binary-encounter-Bethe (BEB) theory on Hartree-Fock orbitals with an ωB97M-V threshold gives gaseous CoH(CO)2 (name: dicarbonylhydridocobalt) (remark: not checked against measurements; its ionization threshold is unsure; Hartree-Fock's electronic state may differ from DFT's) a maximum total electron-impact ionization cross section of 8.18 Å² and an electron energy at the ionization cross section maximum of 99 eV.

r²SCAN+rVV10 gives single Hf atom on freestanding 1T-ZrS₂ monolayer with two S vacancies at nearest sites on opposite faces (at the transition state for crossing the sheet) an energy required to deform the sheet of 1.67 eV.

r²SCAN+rVV10//rev-vdW-DF2 gives MoO(OH)* dissociation to MoO₂* + H* at the (111) surface of molybdenum (remark: the same calculation in rev-vdW-DF2 missed its lab check) an activation barrier relative to the adsorbed reactant of 0.85 eV.

r2SCAN meta-GGA predicts that a Zn atom (bonded to 4 O; 3.13 Å from the defect) at interstitial H (charge -1; as H on metal; nearest metals Zn at 1.7 Å, Zn at 1.9 Å, Zn at 2.3 Å, Zn at 2.6 Å and Zn at 3.1 Å) in amorphous In-Zn-O with In:Zn = 1:5 (remark: such values missed their lab check; a learned potential made the glass; usually not the lowest form at this charge) has a ⁶⁷Zn NQCC (C_Q) of 27.5 MHz and a quadrupolar asymmetry of 0.23.